Within r2SCAN+rVV10, ZnVP2S6 (C2) is found to have an energy of exfoliation of 17.2 meV Å⁻².
Within r2SCAN+rVV10, the (101) surface of BaLaAgS3 (Pnma) is found to have a γ_surf of 0.67 J/m2.